First-principles data

Within PET-OMat-S (machine-learned potential), Sn3SeTe2 in I4/mmm (strained +3.6% in shear between [001] and [100]) is found to have an energy relative to the unstrained structure of 1.174 meV atom⁻¹ and a τ of 0.348 GPa.